DFT results

We ran PBEsol ΔSCF on r2SCAN+rVV10 geometries on an O atom (in H2IO3Si; bonded to H and O; accepting an H bond from O, donating an H bond to O) of the adsorbed product of the step O-SiH2I* + O3 → O-SiHI(OOOH)* (earlier: SiH2I2 binds at O-H and loses I as HI) on SiO₂(101) (α-cristobalite, single SiOH: 4.9 nm⁻²) (surface coverage 0.61 nm⁻²) (remark: not checked against measurements; the product may have lower forms) and found that its BE(O 1s) − BE(O 1s, O bonded to O in O₃ gas) is -2.05 eV.
We ran HSE06 on r2SCAN+rVV10 geometries on ferroelectric orthorhombic (Pca2_1) Hf₀.₅Zr₀.₅O₂ with 3.12% uncompensated oxygen vacancies (per O site) (Hf₁₆Zr₁₆O₆₂ SQS supercell, one configuration, matched to the polar phase's (111) plane at 0% biaxial strain, own lowest-energy orientation) (remark: not checked against measurements) and found that its computed band gap (counting any defect levels) is 2.4 eV.
When an O atom (bonded to 3 In and 1 Zn; 3.72 Å from the defect) at interstitial H (charge +1; as a hydroxyl; nearest metals In at 2.4 Å, Zn at 2.6 Å, In at 2.6 Å, In at 2.9 Å and Ga at 3.0 Å) in amorphous In-Ga-Zn-O (In:Ga:Zn = 3:1:1) is calculated with LAK on r2SCAN geometries (remark: such values missed their lab check; a learned potential made the glass), the ¹⁷O quadrupole coupling constant (C_Q) is -1.68 MHz.
We ran DD-RSH-CAM on Br at the N position (Br_N) in Al₇BN₈ (Cm) (ordered alloy, Wyckoff position 2a, neighbors: 1 B + 3 Al, mean distance 1.83 Å) (remark: this charge state isn't settled) and found that its closest bromine–aluminum distance, charge state +2 is 2.31 angstrom, its bromine displacement from the lattice site in the +2 charge state is 0.15 angstrom, its closest bromine–aluminum distance, charge state 0 is 2.31 angstrom, its bromine displacement from the lattice site in the 0 charge state is 0.06 angstrom, its closest bromine–boron distance, charge state -2 is 1.88 angstrom and its bromine displacement from the lattice site in the -2 charge state is 1.78 angstrom.
We ran RPBE//r2SCAN+rVV10 on the etch step *RhF3 + *F → RhF4(g) (the Rh is an adatom, and takes F from the terrace) on Rh(111) whose terrace holds 1.0 F atoms per nm² (0.99 nm² surface cell) (remark: not checked against measurements; its electronic state is in doubt; r2SCAN+rVV10's magnetism here may be an artefact; the initial surface has a lower form) and found that its ΔE_rxn (to adsorbed products) is -0.01 eV and its reaction energy to the most stable adsorbed product state found is -0.17 eV.
We ran PBEsol on rescaled r2SCAN geometries on cleavage fracture on a (111) plane decorated with Mn_Cu substitutional defects in Cu (Fm3̄m) (6.03 Mn atoms/nm² (1 per 3 primitive surface cells), charge-neutral supercell, cleaved between atomic layers 2.06 Å apart) (remark: not checked against measurements) and found that its ideal work of separation to form two relaxed surfaces is 3.40 J m⁻².
We ran HSE06 on He interstitial migration in cubic O₃Sc₂ (path: the lowest for long-range travel, charge 0) (remark: not checked against measurements) and found that its migration energy is 1.10 eV, its migration volume ΔVm = ∂Em/∂P is 2.2 Å³, its lowest slope of migration energy vs. tensile biaxial strain in the (001) plane among hop orientations is -45 meV/%, its highest slope of migration energy vs. tensile biaxial strain in the (001) plane among hop orientations is 3 meV/%, its minimum strain derivative of the migration barrier over orientations, uniaxial stress along [110] (tensile strain positive) is -45 meV/% and its largest (most positive) strain coefficient of the migration energy among orientations, under uniaxial tension along [110] is 11 meV/%.
When (V_O + F) near the interface of GaN(11̄00) with overlying SiO₂ (a-SiO₂ side of interface 1, d = 0.7 Å) is calculated with r2SCAN (remark: one site in one model; not checked against measurements), the binding energy with respect to atomic F (positive = exothermic binding), q = +1 → +1 is 6.29 eV, the binding energy with respect to atomic F (positive = exothermic binding), q = 0 → 0 is 4.05 eV, the binding energy (BE) relative to gas-phase atomic F (EF − E_VBM = 0 in GaN, positive means bound) is 6.29 eV, the energy gain on capture of a neutral F atom from vacuum (Fermi level at the centre of the GaN gap, positive if exothermic) is 5.78 eV and the energy released on binding a free F atom with the Fermi level at the bottom of the GaN conduction band is 4.59 eV.
We ran RPBE//r2SCAN+rVV10 on the ligand transfer F* + CF3COOH → CF3COO* + HF, which hands CF3COO to a top Zn atom (originally bonded to 4 F and 1 O) on fluorinated wurtzite ZnO(10-10), with 11.9 F per nm² (1.34 nm² cell) (remark: not checked against measurements; the surface is metastable, as it has a lower form) and found that its adsorption energy of the reactant in the initial state, negative when bound is 0.05 eV, its reaction energy from the separated reactants to the adsorbed products, before desorption is 0.14 eV and its energy change of reaction at infinite separation of reactants and products, using the lowest-energy form of the surface found is 0.62 eV.
We ran LAK on r2SCAN geometries on an O atom (bonded to 3 In and 1 Zn; 3.80 Å from the defect) at interstitial H (charge -1; as a hydroxyl; nearest metals Ga at 2.4 Å, Ga at 2.5 Å, In at 2.6 Å, In at 2.7 Å and Zn at 3.2 Å) in amorphous In-Ga-Zn oxide (In:Ga:Zn = 3:1:2) (remark: such values missed their lab check; a learned potential made the glass; it may ionize in a larger cell; metals trap two of the electrons, and in HSE06 such forms are almost never as stable as charge +1) and found that its ¹⁷O quadrupole coupling constant (C_Q) is -1.99 MHz.
When cleavage fracture on (101̄0) planes in HfS₂ (P3̄m1) (1T, cut between planes spaced 1.05 Å apart, S on both fracture faces) is calculated with rev-vdW-DF2 on rescaled r2SCAN+rVV10 geometries (remark: not checked against measurements; may depend on the slab's thickness), the relaxed cleavage energy (sum over both faces, 1×1 cell) is 1.629 J m⁻².
We ran RPBE//rev-vdW-DF2 on the reaction Si3H8* → SiH3SiHSiH3* + H* on Si-terminated tetragonal MoSi2(112) precovered with 3.6 (Cp) per nm² (surface cell area 1.65 nm²) (remark: the barrier may be too high, as the path starts above the reactants' lowest state; the layer rearranges into a higher form than its reference, and a lower one may exist; the search may have missed a lower arrangement of the layer; the clean surface's cell may differ in width) and found that its transition-state destabilisation relative to the clean surface, both energies referenced to the gas (positive = less stable) is 1.92 eV.
We ran PBEsol ΔSCF on r2SCAN+rVV10 geometries on a surface W atom (bonded to 10 W, and to 2 C of the adsorbate; 0.1 Å above the adsorbate-free surface's top heavy atom; one of 2 alike) beside intact adsorbed benzotriazole on bare W(110) slab (surface coverage 0.88 nm⁻²) (remark: its lab check passed, but had no case like this) and found that its EB(W 4f7/2) (EF = 0, calibrated to one experimental line) is 31.30 eV and its W 4f7/2 core-level shift with respect to the substrate line is -0.09 eV.
When S at the (11-24)[1-100] symmetric tilt grain boundary in hcp Ru (1.55 solute atoms per nm²) is calculated with PBEsol (remark: the same calculation in r2SCAN missed its lab check), the min. E_seg, E(most stable segregation site) − E(most stable site in bulk Ru) is -2.51 eV.
When AgBiP₂Se₆ (monolayer, CuInP₂S₆-type) (relaxed from polar initial geometry, dipole pointing upward) is calculated with HSE06 on r2SCAN+rVV10 geometries (remark: not checked against measurements), the vertical 2D polarization (up is positive) is 0.740 pC/m and the ΔV (vacuum above minus vacuum below) is 0.084 V.
When ZrCl4 adsorbed on GaN(10-10), with one F on each top Ga and one H on each top N (coverage 1.01 per nm², intact) is calculated with RPBE-D3//r2SCAN+rVV10 (remark: not checked against measurements; at best metastable, as a reacted form is lower in r2SCAN+rVV10), the E_ads (negative for stable adsorption) is -1.23 eV.